DFT results

| compound | symmetry | theory | result |
|---|---|---|---|
| Na2AgCuCl5 | Cmc21 | r²SCAN+U | magnetisation 0.056 T; spin polarisation at Fermi level -100 % |
| Cr3NiAg2Se8 | #166 | r²SCAN | magnetisation 0.33 T; spin polarisation at Fermi level 52 % |
| PuThNa2F8 | #119 | r²SCAN+U | magnetisation 0.39 T |
| SnIn3Sc4 | #51 | r²SCAN | magnetisation 0.16 T; spin polarisation at Fermi level 55 % |